Task: estimate the rev-vdW-DF2 result for COOH adsorbed on Ir(111) precovered with 7.8 Cl per nm² (1.03 nm² cell) (remark: the layer rearranges into a higher form than its reference, and a lower one may exist; the search may have missed a lower arrangement of the layer).
Answer: shortest O–Ir bond length between adsorbate and surface 2.11 angstrom, shortest C–Ir bond length between adsorbate and surface 2.02 angstrom, longest O-C bond length in the adsorbate 1.30 angstrom and O–H bond length in the adsorbate 1.01 angstrom